DFT results

[PET-OMat-S (machine-learned potential)] Gd3S2F4 (I4/mmm, #139), -3% uniaxial strain parallel to [001]: E(ε) − E(0) = 4.367 meV/atom, σ_uniaxial (tensile > 0) = -2.782 GPa